First-principles data

- HfVS4 [C2/m], neutral Hf-on-V antisite, 36-atom cell: PBE+D3(BJ) mean outward shift of the defect site's first shell of neighbours 0.116 Å, largest shift of a host atom 0.129 Å
- ordered Ti$_{0.5}$Hf$_{0.5}$Se$_2$ [P-3m1, trigonal], As$_{\mathrm{Se}}$ (next to 3 Ti), As doping level: 6.25%: DFT (LDA) density of states within about 0.4 eV of the Fermi level 0.272 states/eV per atom
- In$_2$AlP$_2$As (010) [Imm2, orthorhombic], 12.4 Å thin film: hybrid DFT (HSE06) ionization potential 5.61 eV
- MgLuIn$_3$Ga$_3$ [P-4m2, tetragonal], neutral Mg$_{\mathrm{Lu}}$, 32 atoms per supercell, pure elements as reference: PBE+D4 (remark: doubtful: it includes the strain energy of another functional's geometry) defect formation energy 1.38 eV